Computed values

Crystal  Method  Remark  Migration energy of the Si–vacancy pair on Ir sites along [001] [eV]  Migration energy of the Si–vacancy pair on Ir sites along [1-30] [eV]  Activation energy for migration of the Si interstitial or interstitialcy along [001] [eV]  Activation energy for migration of the Si interstitial or interstitialcy along [1-30] [eV]
Si grain-boundary diffusion in fcc Ir along the Σ5 (310)[001] symmetric tilt boundary  PBEsol  the same calculation in r2SCAN missed its lab check  1.44  1.68  1.96  2.26